Simulation summary

| formula | symmetry | case | theory | result |
|---|---|---|---|---|
| ZnNi2O4 | I41/a, no. 88 | at T = 300 K | r²SCAN+U | lattice thermal conductivity κL 22 W/m·K; isotopically pure lattice thermal conductivity 23 W/m·K; polycrystalline lattice thermal conductivity (100 nm grain size) 11 W/m·K; phonon thermal diffusivity Dph 7.0 mm²/s; ρc_v 3.15 MJ/(m³ K); Cv-weighted anharmonic phonon linewidth as % of frequency 1.0 |
| Sr2MgPtO6 | R-3 | - | HSE06 | optical permittivity ε_opt 11.0; optical index n 3.32; double refraction 0.290; below-gap reflectance 0.289; electronic polarizability αe 22.6 Å³ per formula unit |
| LaNi2Si | R-3m, no. 166 | - | r2SCAN | highest phonon energy ħω_max 47 meV |
| Fe2SeS3 | Pm, no. 6 | - | r2SCAN | Froehlich coupling parameter of the electron polaron 0.300; polaronic binding energy of a conduction electron 15 meV; e⁻ polaron eff. mass 2.0 mₑ; Frohlich coupling strength for holes 0.196; polaron binding energy for holes 9.5 meV; polaron mass for holes 0.86 mₑ |
| Ca2LaNbO6 | R3, no. 146 | - | r2SCAN | largest linear electro-optic coefficient 12.3 pm/V; maximum electro-optic figure of merit n³r 98.8 pm/V; max. EO figure of merit n³r/εr (εr parallel to the field) 4.60 pm/V |
| η-carbide Nb3Cr3C | - | at T = 600 K | r2SCAN | ω at 50% κph accumulation 82 cm^-1; ω at 90% κph accumulation 172 cm^-1 |
| Ga2CrSbO8 | Cmmm | - | r²SCAN+U | one-dimensional rms displacement of Ga atoms at 0 K 0.036 Å; one-dimensional rms displacement of Cr atoms at 0 K 0.036 Å; one-dimensional rms displacement of Sb atoms at 0 K 0.029 Å; one-dimensional rms displacement of O atoms at 0 K 0.052 Å |
| SrCuP2O7 | P21/c | - | r2SCAN | vibrational free energy at 50 K 88 meV per atom; vibrational free energy at 100 K 87 meV per atom; vibrational free energy at 200 K 78 meV per atom; vibrational free energy at 298 K 63 meV per atom; vibrational free energy at 600 K -14 meV per atom; vibrational free energy at 1000 K -169 meV per atom |